- AgGa2AsSe2 (space group I-4m2): r2SCAN+rVV10 volume 23.9 Å3/atom
- Li4As2O7 (space group P-1): DFT-r2SCAN u_rms(O) along a at 298 K 0.105 Å, r.m.s. amplitude of vibration of oxygen parallel to the b axis at 298 K 0.107 Å, square root of the c-axis mean-square displacement (MSD) of O at 298 K 0.102 Å
- BaLa2S4 (space group I-42d): r2SCAN and r2SCAN+rVV10 clamped-ion dielectric permittivity ε(∞) 6.58, ε_ion 13.3, index of refraction (n) 2.56, optical birefringence 0.025, below-bandgap Fresnel reflectance 0.193, αel 27.5 Å³ per formula unit
- Zr4O5N2 (space group I4cm), at 600 K: DFT-r2SCAN lattice thermal conductivity 3.8 W/mK, isotopically pure lattice thermal conductivity 3.8 W/mK, κL at 100 nm grain size 3.0 W/mK, lattice component of thermal diffusivity 1.2 mm²/s, ρc_v 3.20 MJ/(m³ K), heat-capacity-weighted anharmonic linewidth-to-frequency ratio in percent 5.8